{"compound": "(10-12) NdZnGa surface", "space_group": "P63mc, hexagonal", "method": "r2SCAN", "E_surf [J/m²]": 1.13}
{"compound": "Ba3FeSbO7", "space_group": "I4mm", "method": "r2SCAN+U", "net magnetic moment μ [μB per atom]": 0.00}
{"compound": "CdAsP", "space_group": "Pna21, orthorhombic", "method": "HSEsol", "E_f [eV per atom]": -0.13}
{"compound": "Rb3FeO3", "space_group": "C2/m", "method": "r2SCAN+U", "largest atom-resolved magnetic moment [μB]": 3.66, "magnetic polarization J [T]": 0.00, "E(lowest non-FM order) − E(FM) [meV per magnetic atom]": -45}
{"compound": "SrCaSn", "space_group": "Pnma", "method": "r2SCAN", "compression modulus [GPa]": 32}
{"compound": "(11-21) UPtGa surface", "space_group": "P-62m, hexagonal", "method": "r2SCAN", "E_surf [J/m²]": 1.34}
{"compound": "CaU2O6", "space_group": "Immm, orthorhombic", "method": "r2SCAN", "E_f [eV per atom]": -3.56}
{"compound": "Si (silicon)", "system": "(111) slab", "method": "r2SCAN", "E_surf [J/m²]": 1.77, "expt.": "surface energy = 1.24 J/m² ((111) face, at low temperature)"}